Sc2Ta3Ge4 (space group P2_1/c), (100) surface plane | r²SCAN | vacuum work function: 4.8 eV
BaNi2Al5 (space group Immm), (001) surface plane, spin-unpolarized | r²SCAN | vacuum work function: 3.0 eV
NaSr2Ta3O9 (space group P-3m1), (01-12) surface plane | r²SCAN | vacuum work function: 2.5 eV
Co5Pt4 (space group I4/mmm), (411) surface | r²SCAN | vacuum work function: 4.9 eV
Ni2InGe (space group P2_1/m), (012) surface plane, spin-unpolarized | r²SCAN | vacuum work function: 4.3 eV
L12 ScRh3, (111) surface plane | r²SCAN | vacuum work function: 4.3 eV
Ta6Mo5Ni (space group Immm), (100) surface plane, spin-unpolarized | r²SCAN | vacuum work function: 4.6 eV
CsCl-type CoBe, (110) surface plane | r²SCAN | vacuum work function: 4.9 eV
InGaBi2 (space group I-42d), (110) surface plane | r²SCAN | vacuum work function: 4.2 eV
MoSi (space group P4/nmm), (001) surface plane | r²SCAN | vacuum work function: 4.3 eV
Ta2B (space group I4/m), (101) surface | r²SCAN | vacuum work function: 3.5 eV
L12 Ni3Ga, (221) surface plane | r²SCAN | vacuum work function: 4.6 eV
TiCuAl2 (space group P4/mmm), (111) surface plane | r²SCAN | vacuum work function: 4.3 eV
anti-ThCr2Si2-type Ce2BiO2 (space group I4/mmm), (103) surface | r2SCAN+rVV10 | vacuum work function: 3.6 eV
fcc Ru, (110) surface plane | r²SCAN | vacuum work function: 4.4 eV; vs lab value: Ru (hexagonal close packed, P63/mmc): work function 4.71 eV
LaGeSb (space group Cmcm), (010) surface plane | r²SCAN | vacuum work function: 4.7 eV